At the HSE06 level, the (101) facet of MgB2S4 (space group I4/m) (12.3 Å thick) shows a specific surface energy of 0.3 J m-2.
According to r2SCAN, the (11-20) surface of Y4SeS2 (space group R-3m) (7.7 Å film) has a specific surface energy of 1.1 J m-2.
At the r2SCAN level, the (10-10) facet of hexagonal close-packed Ba (11.3 Å thick) shows a specific surface energy of 0.3 J m-2.
According to HSEsol, the (111) surface of L12 PtNi3 (space group Pm-3m) (8.3 Å film) (remark: doubtful: it includes the strain energy of another functional's geometry) has a specific surface energy of 1.3 J m-2.
According to SevenNet-0 (machine-learned potential), the (11-20) facet of ordered CrTa0.5Nb0.5C2 (space group R-3m) (6.1 Å thick) has a specific surface energy of 2.2 J m-2.
At the PET-OMat-S (machine-learned potential) level, the (010) facet of CuY6Se3S2 (space group C2/m) (17.8 Å thick) shows a specific surface energy of 0.8 J m-2.
At the PBEsol level, the (0001) facet of Mg3YCu3 intermetallic (space group P6_3/m) (4.4 Å thick) shows a specific surface energy of 1.1 J m-2.
At the PBEsol level, the (11-20) facet of Fe5Co intermetallic (space group P-3m1) (7.9 Å thick) shows a specific surface energy of 2.8 J m-2.
At the LDA level, the (010) surface of PtPd5GeSi2 (space group Amm2) (16.7 Å film) (remark: doubtful: it includes the strain energy of another functional's geometry) shows a specific surface energy of 1.9 J m-2.
At the r²SCAN+D3(BJ)-ATM level, the (100) surface of BaCaCuO3 (space group C2/m) (6.2 Å film) shows a specific surface energy of 0.7 J m-2.
According to PET-OMAD-S (machine-learned potential), the (110) facet of Au5Zn2Al2 intermetallic (space group C2/m) (8.2 Å thick) has a specific surface energy of 1.0 J m-2.
At the r2SCAN level, the (110) facet of Fr2RbLuF6 (francium rubidium lutetium fluoride) (space group Fm-3m) (10.2 Å thick) shows a specific surface energy of 0.3 J m-2.
At the r²SCAN+rVV10 level, the (100) facet of ordered CdS0.2Se0.8 (space group I-4m2) (8.5 Å thick) shows a specific surface energy of 0.5 J m-2.
According to HSE12, the (110) facet of BaCd2 intermetallic (space group Imma) (11.0 Å thick) (remark: doubtful: it includes the strain energy of another functional's geometry) has a specific surface energy of 0.6 J m-2.
According to r2SCAN, the (100) surface of MgZnTe2 (space group Pna21) (11.4 Å film) has a specific surface energy of 0.3 J m-2.
At the PET-OMat-S (machine-learned potential) level, the (110) facet of CsCl-type AgSc (7.2 Å thick) shows a specific surface energy of 1.0 J m-2.